Compound & Symmetry & Case & Theory & Remark & Surface energy per unit area [J/m^2] & experiment \\
\hline
LaGaAl₃ & I4mm & (100) facet, d_slab = 10.6 Å & PET-OMAD-S (machine-learned potential) & - & 0.8 & - \\
Cd₄ZnTe₅ & Cm & (010) facet, d_slab = 9.0 Å & r2SCAN meta-GGA & - & 0.3 & - \\
Ge11C & C2 & (100) surface, 8.1 Å film & r2SCAN meta-GGA & - & 0.7 & - \\
Ti2PtNi2 & P4/mbm & (100) surface, 10.1 Å film & PET-OMat-S (machine-learned potential) & - & 2.1 & - \\
ScTi₂Zn₆ & P6/mmm & (101̄0) facet, d_slab = 6.4 Å & PET-MAD-S 1.6 (machine-learned potential) & - & 1.7 & - \\
Mg₆Sn₅Bi & Immm & (001) facet, d_slab = 7.2 Å & PET-OMat-S (machine-learned potential) & - & 0.4 & - \\
Ir2Ni & Pnma & (001) surface, 3.9 Å film & r2SCAN meta-GGA & - & 2.4 & - \\
YFe2BSi & I4mm & (100) surface, 7.4 Å film & DFT-LDA & doubtful: it includes the strain energy of another functional's geometry & 2.5 & - \\
MnFe₂Pt₂Ni & P4/mmm & (110) facet, d_slab = 3.8 Å & vdW-DF2 & not the ground state; doubtful: it includes the strain energy of another functional's geometry & 1.4 & - \\
Ti₅NiGa₄ & P4/mmm & (101) facet, d_slab = 11.0 Å & optB88-vdW & doubtful: it includes the strain energy of another functional's geometry & 2.1 & - \\
ZnSe & Pmmn & (100) surface, 8.0 Å film & PET-OMat-S+D3(BJ) (machine-learned potential) & - & 0.5 & ZnSe (F-43m): surface energy 0.6 J/m² ((110) face, fracture energy, fracture experiments) \\
Fr₃IrF₆ & Fm3̄m & (110) facet, d_slab = 6.8 Å & r²SCAN+D3(BJ) & doubtful: the cells may differ in a second way, such as a distortion that only some of them made, so their differences needn't come from the stated change & 0.3 & - \\